Calculated properties

When a (110)-cut slab of HfCd (film thickness ~9 Å, {100}-oriented with respect to the parent cubic axes, Ga in place of the outermost Cd) is calculated with DFT-PBEsol, the mean distance to the nearest neighbour is 2.940 Å, the height between the outermost atoms is 6.186 Å and the distance from a replaced site to the nearest atom of the rest of the film is 2.951 Å.
We ran PBE+D3(BJ) on a 2D form of tetragonal FeS (ferrous sulfide) [P4/nmm, no. 129] (N = 3 layers) (remark: doubtful) and found that its mean distance to the nearest neighbour is 2.157 Å, its height between the outermost atoms is 12.24 Å and its mean spacing of the layers is 4.898 Å.
We ran DFT-PBE on the (11-20) surface of Ti2CN [R-3m] (6.1 Å film) and found that its mean distance to the nearest neighbour is 2.008 Å, its distance between the film's outermost nuclei is 4.583 Å and its shortest distance between two atoms is 1.976 Å.
We ran DFT-PBE on the (11-20) surface of trigonal Cd2ZnS2Se [P3m1, no. 156] (8.3 Å thick layer) and found that its mean distance to the nearest neighbour is 2.433 Å, its distance between the film's outermost nuclei is 6.657 Å and its shortest distance between two atoms is 2.281 Å.
When the (010) surface of orthorhombic TaNbP2 [Pmm2, no. 25] (8.3 Å thick layer) is calculated with DFT-PBEsol, the mean distance to the nearest neighbour is 2.460 Å, the distance between the film's outermost nuclei is 6.603 Å and the shortest distance between two atoms is 2.375 Å.
We ran DFT (LDA) on the (111) surface of cuprite-structure argentous oxide (10.7 Å thick layer) and found that its mean distance to the nearest neighbour is 2.010 Å, its distance between the film's outermost nuclei is 9.316 Å and its shortest distance between two atoms is 1.984 Å.
We ran DFT-PBE on the (100) surface of monoclinic Sc4AlN5 [C2/m, no. 12] (13.6 Å thick layer) and found that its mean distance to the nearest neighbour is 2.095 Å, its distance between the film's outermost nuclei is 12.28 Å and its shortest distance between two atoms is 1.885 Å.
When a 2D form of NbMo3O8 is calculated with DFT-PBEsol, the mean distance to the nearest neighbour is 2.025 Å, the height between the outermost atoms is 2.398 Å, the lattice constant a is 5.683 Å, the mean distance from Mo to its 6 nearest neighbours is 2.024 Å and the mean distance from Nb to its 6 nearest neighbours is 2.053 Å.
When a (10-10)-cut slab of NiTe2 (nickel ditelluride) (t ≈ 10 Å, outermost Te atoms replaced with I) is calculated with DFT-PBEsol, the mean distance to the nearest neighbour is 2.540 Å and the height between the outermost atoms is 9.223 Å.
When the (001) surface of monoclinic TiSiO4 (titanium orthosilicate) [P2/c, no. 13] (6.7 Å thick layer) is calculated with DFT-PBEsol, the mean distance to the nearest neighbour is 1.794 Å, the distance between the film's outermost nuclei is 5.269 Å and the shortest distance between two atoms is 1.740 Å.
When a 2D form of orthorhombic NbWTe4 [Pmn21, no. 31] (N = 2 layers) is calculated with PBE+D3(BJ), the mean distance to the nearest neighbour is 2.761 Å, the height between the outermost atoms is 10.94 Å and the mean spacing of the layers is 6.722 Å.
When a (001)-cut slab of CoPt (film thickness ~9 Å, {311}-oriented with respect to the parent cubic axes, Ir in place of the outermost Pt) is calculated with DFT-PBEsol, the mean distance to the nearest neighbour is 2.490 Å, the height between the outermost atoms is 7.195 Å and the distance from a replaced site to the nearest atom of the rest of the film is 2.456 Å.
When the (001) surface of tetragonal NaMgAs [P4/nmm, no. 129] (14.2 Å thick layer) is calculated with DFT-PBEsol, the mean distance to the nearest neighbour is 2.823 Å, the distance between the film's outermost nuclei is 12.10 Å and the shortest distance between two atoms is 2.681 Å.
We ran DFT-PBEsol on the (100) surface of orthorhombic ScVAlAs [Pmn21, no. 31] (5.6 Å thick layer) and found that its mean distance to the nearest neighbour is 2.558 Å, its distance between the film's outermost nuclei is 4.292 Å and its shortest distance between two atoms is 2.430 Å.
We ran DFT-PBEsol on the (010) surface of monoclinic TaW2Ge2Si4 [Cm, no. 8] (9.2 Å thick layer) and found that its mean distance to the nearest neighbour is 2.572 Å, its distance between the film's outermost nuclei is 7.321 Å and its shortest distance between two atoms is 2.496 Å.
When the (100) surface of monoclinic RuCo6 [C2/m, no. 12] (3.9 Å thick layer) is calculated with DFT-PBEsol, the mean distance to the nearest neighbour is 2.360 Å, the distance between the film's outermost nuclei is 3.050 Å and the shortest distance between two atoms is 2.283 Å.
We ran DFT-PBE on the (010) surface of PbCl2-type barium fluoride (8.2 Å thick layer) and found that its mean distance to the nearest neighbour is 2.585 Å, its distance between the film's outermost nuclei is 6.758 Å and its shortest distance between two atoms is 2.552 Å.
We ran DFT-PBEsol on the (100) surface of tetragonal Sr2ZrTiO6 [I4/m, no. 87] (11.2 Å thick layer) and found that its mean distance to the nearest neighbour is 2.043 Å, its distance between the film's outermost nuclei is 10.40 Å and its shortest distance between two atoms is 1.767 Å.
We ran DFT (LDA) on the (110) surface of orthorhombic Si2N2O (disilicon dinitride oxide) [Cmc21, no. 36] (9.3 Å thick layer) and found that its mean distance to the nearest neighbour is 1.647 Å, its distance between the film's outermost nuclei is 7.777 Å and its shortest distance between two atoms is 1.600 Å.
When the (10-10) surface of trigonal Ti2NCl [P-3m1, no. 164] (5.3 Å thick layer) is calculated with DFT-PBEsol, the mean distance to the nearest neighbour is 2.212 Å, the distance between the film's outermost nuclei is 4.704 Å and the shortest distance between two atoms is 2.058 Å.
When the (10-10) surface of hexagonal MgTe (magnesium telluride) [P63mc, no. 186] (4.0 Å thick layer) is calculated with DFT-PBE, the mean distance to the nearest neighbour is 2.734 Å, the distance between the film's outermost nuclei is 2.662 Å and the shortest distance between two atoms is 2.732 Å.
When the (10-10) surface of wurtzite indium(III) nitride [P63mc, no. 186] (9.3 Å thick layer) is calculated with DFT-PBE, the mean distance to the nearest neighbour is 2.119 Å, the distance between the film's outermost nuclei is 7.268 Å and the shortest distance between two atoms is 2.063 Å.
When the (11-20) surface of Sc2InAlN4 [P3m1] (5.2 Å film) is calculated with DFT-PBE, the mean distance to the nearest neighbour is 1.980 Å, the distance between the film's outermost nuclei is 3.651 Å and the shortest distance between two atoms is 1.810 Å.
When the (010) surface of orthorhombic Al3As2Sb [Imm2, no. 44] (18.6 Å thick layer) is calculated with DFT-PBEsol, the mean distance to the nearest neighbour is 2.486 Å, the distance between the film's outermost nuclei is 17.00 Å and the shortest distance between two atoms is 2.451 Å.